Computed values

Calculations on a surplus Mo atom in BPSG with three B and two P atoms per 14 Si atoms (charge +1, mean over cells' lowest sites) with r2SCAN meta-GGA (remark: this method missed its lab check; the glass is a bond-switching model) yield a distance from Mo to its nearest neighbor of 1.90 Å.
Calculations on Mo on Si's site at the Si core of the basal 90° Shockley partial in SiC (space group P6_3mc, no. 186) (4H polytype, Burgers vector 1/3⟨1-100⟩, line along ⟨11-20⟩, glide plane (0001), core structure: glide set, with the single-period reconstruction, one defect per 12.3 Å of line) with r2SCAN meta-GGA yield a nearest-neighbor distance of Mo in bulk, q = 0 of 2.03 Å, a Löwdin charge of Mo in the bulk, charge state 0 of 0.96 e, a Hirshfeld-projected atomic moment of molybdenum in the bulk for defect charge 0 of 1.46 μ_B and a bulk defect relaxation volume (q = 0) of 7.7 Å³.
With r2SCAN meta-GGA, we obtain for an extra Mo atom in amorphous Hf2Si2O5N2 (charge +3, mean over cells' lowest sites) (remark: this method missed its lab check; a learned potential made the glass) a distance from Mo to its nearest neighbor of 2.00 Å.